| Crystal | Space group | System | Functional | Remark | Result |
|---|---|---|---|---|---|
| polar orthorhombic hafnium(IV) oxide | Pca21 | La-vacancy pair (La_Hf–V_O), most favourable atomic arrangement for each defect charge | HSE06 hybrid DFT | the supercell may bias an open shell's anisotropy; not checked against measurements | Fermi level above EV at which the stable charge state changes between +1 and 0, for a hydrostatic volume change of -1.5% 3.959 eV; Fermi level above EV at which the stable charge state changes between +1 and 0, for a hydrostatic volume change of +1.5% 3.952 eV; (+1/0) charge transition level above the VBM at -2% biaxial strain in the (001) plane 4.001 eV; (+1/0) charge transition level above the VBM at +2% biaxial strain in the (001) plane 3.923 eV; thermodynamic transition level ε(+1/0) relative to the valence band maximum, uniaxial stress along [100] giving -1% strain 3.927 eV; thermodynamic transition level ε(+1/0) relative to the valence band maximum, uniaxial stress along [100] giving +1% strain 3.978 eV |
| 4H-carborundum | - | Mg-Mg pair (Mg_Si–Mg_Si), most favourable atomic arrangement for each defect charge | HSE06 hybrid DFT | the spin is unsure; not checked against measurements | Fermi level above EV at which the stable charge state changes between 0 and -1, for a hydrostatic volume change of -1.5% 0.696 eV; Fermi level above EV at which the stable charge state changes between 0 and -1, for a hydrostatic volume change of +1.5% 0.687 eV; (0/-1) charge transition level above the VBM at -2% biaxial strain in the (001) plane 0.590 eV; (0/-1) charge transition level above the VBM at +2% biaxial strain in the (001) plane 0.629 eV; defect level E(0/-1) − Ev in the most stable orientation, uniaxially stressed along [100] to -1% strain 0.611 eV; defect level E(0/-1) − Ev in the most stable orientation, uniaxially stressed along [100] to +1% strain 0.667 eV |
| monoclinic gallium sesquioxide | - | Be-Cl pair (Be_Ga–Cl_O), most favourable atomic arrangement for each defect charge | HSE06 hybrid DFT | the spin is unsure; the supercell may bias an open shell's anisotropy; not checked against measurements | Fermi level above EV at which the stable charge state changes between +2 and +1, for a hydrostatic volume change of -1.5% 0.340 eV; Fermi level above EV at which the stable charge state changes between +2 and +1, for a hydrostatic volume change of +1.5% 0.342 eV; (+2/+1) charge transition level above the VBM at +2% biaxial strain in the (001) plane 0.050 eV; thermodynamic transition level ε(+2/+1) relative to the valence band maximum, uniaxial stress along [100] giving -1% strain 0.440 eV; thermodynamic transition level ε(+2/+1) relative to the valence band maximum, uniaxial stress along [100] giving +1% strain 0.235 eV |
| wurtzite gallium mononitride | P63mc | Mn-Sn pair (Mn_Ga–Sn_Ga), most favourable atomic arrangement for each defect charge | HSE06 hybrid DFT | the pair may not be bound; a doubtful electronic state; not checked against measurements | Fermi level above EV at which the stable charge state changes between +2 and +1, for a hydrostatic volume change of -1.5% 0.475 eV; Fermi level above EV at which the stable charge state changes between +2 and +1, for a hydrostatic volume change of +1.5% 0.442 eV; (+2/+1) charge transition level above the VBM at +2% biaxial strain in the (001) plane 0.309 eV; defect level E(+2/+1) − Ev in the most stable orientation, uniaxially stressed along [100] to -1% strain 0.432 eV; defect level E(+2/+1) − Ev in the most stable orientation, uniaxially stressed along [100] to +1% strain 0.426 eV |